Computed values

We ran r2SCAN, averaged at 300 K on GeSb2O6 (space group P312, No. 149) and found that its average hole effective mass is 0.57 m_e.
When Cs2Y2W3O13 (space group C2/c) is calculated with r2SCAN, the static dielectric constant ε0 is 6.8.
We ran HSE06 on RbN4Cl (space group P-4m2, No. 115) and found that its theoretical min. direct gap is 5.20 eV.
We ran r2SCAN on KGeF3 (space group Pnma) and found that its volume per atom is 18.4 A^3/atom.
We ran HSE06 on CaSnSe2 (space group R-3m, No. 166) and found that its theoretical min. direct gap is 1.46 eV.
When KHf3Bi5 (space group R3m) is calculated with r2SCAN+rVV10, the highest zone-centre vibrational wavenumber excluding the longitudinal-optical (LO) shift is 186 1/cm, the wavenumber of the softest optical phonon is 42 1/cm and the K vibrational wavenumber (in phase with its own images) is 98 1/cm.
When TiV4B4P3 (space group P-6m2) is calculated with r2SCAN, the resistivity ρ at 300 K is 19.4 μΩ·cm.
We ran r2SCAN+rVV10 on ordered In0.5Ga0.5Cl3 (space group P312, No. 149) and found that its ρ is 3.33 g/cc, its energy relative to the most stable decomposition products is 7 meV/atom and its cohesion energy is 3.10 eV per atom.
We ran r2SCAN on 2H-LiTaSe2 (space group P63/mmc) and found that its formation enthalpy is -1.11 eV per atom.
We ran r2SCAN+rVV10 on NaSrNi2N2 (space group Pmmm, No. 47) and found that its net magnetic moment μ is 0.00 μB/atom.
When the (001) surface of MgRuGe (space group P4/nmm) is calculated with RPBE, the DFT-RPBE adsorption energy E_ads of H is 0.16 eV.
We ran r2SCAN, of the electrons alone, at long wavelengths on KNaV2O6 (space group R-3) and found that its refractive index (RI) is 2.079 and its Δn is 0.543.